Within HSE06, the oxygen vacancy neighboring a substitutional nitrogen impurity at the oxygen site (V_O–N_O) in monoclinic HfO2 (at O sites with 3 Hf neighbors (average 2.08 Å) and 3 Hf neighbors (average 2.08 Å), spin moment 0 μB in the +3 charge state and 1 μB in the +2 charge state, with the +3 charge state in a metastable structure) (remark: one charge is never the lowest (negative U)) is found to have a (3+/2+) level relative to the valence band maximum of 1.32 eV and a (3+/2+) level's depth below the conduction band minimum of 4.40 eV.

Within optB88-vdW on rev-vdW-DF2 geometries, an ordered monolayer of the amine C10H6F17N (R-NH2 → RNH2*, R = 1H,1H,2H,2H-perfluorodecyl) on unmodified NiAl (110) surface (coverage 2.89 molecules nm⁻², 1 per surface cell) (remark: not checked against measurements; noisy by about 0.05 eV) is found to have a φ (uncoated substrate) of 4.90 eV.

Within LAK on r2SCAN geometries, an In atom (bonded to 5 O; 3.14 Å from the defect) at an O vacancy (charge 0; the missing O was bonded to 3 In; nearest metals In at 1.7 Å, In at 2.1 Å, In at 2.5 Å, In at 3.1 Å and In at 3.1 Å) in amorphous indium gallium zinc oxide with an atomic ratio of In:Ga:Zn = 4:1:1 (remark: such values missed their lab check, which had only other elements; a learned potential made the glass; it may ionize in a larger cell) is found to have a ¹¹⁵In quadrupolar coupling constant C_Q of -273 MHz.

A Si atom (bonded to 4 Si at 2.37 to 2.54 Å; 1.4 Å from the defect's centre; 0.3 Å into the Si from the interface) at an O vacancy (charge 0; 0.9 Å into the amorphous SiO2 from the interface) in a stack of SiO2 on (110) silicon was studied in r2SCAN ΔSCF on HSE06 geometries (remark: atoms' shifts narrowly missed their lab check; one small model of the interface; the frozen core made Si's shifts 12% too large in test molecules), where its Si 2p CLS vs. the average BE inside defect-free Si equals 0.36 eV.